Crystal & Symmetry & Case & Method & Remark & Result \\
\hline
Au & Fm-3m & +3% uniaxial strain along [001] & DFT (PBEsol) & doubtful: the k-mesh, or the interpolation on it, may be too coarse & energy relative to the unstrained cell 0.959 meV/atom \\
rhombohedral AlLaO3 & R-3c, rhombohedral & -4.5% biaxial strain in the (0001) plane & SG4 & - & energy relative to the unstrained cell 66.95 meV/atom; mean in-plane stress, positive in tension -23.68 GPa \\